{"compound": "triclinic CoNb₃P₆O₂₄", "space_group": "P1", "method": "r2SCAN+U", "zz component of the Co electric-field-gradient tensor in its principal axis system [×10²¹ V/m²]": 21.2, "ηQ(Co)": 0.18, "Co NQCC (absolute value) [MHz]": 215, "highest-frequency Co NQR line [MHz]": 45.9}
{"compound": "orthorhombic AlGa₂In", "space_group": "Pmmm", "method": "DFT (r2SCAN)", "zz component of the In electric-field-gradient tensor in its principal axis system [×10²¹ V/m²]": -7.05, "ηQ(In)": 0.38, "In NQCC (absolute value) [MHz]": 132, "highest-frequency In NQR line [MHz]": 21.7, "zz component of the Ga electric-field-gradient tensor in its principal axis system [×10²¹ V/m²]": -1.67, "ηQ(Ga)": 0.55}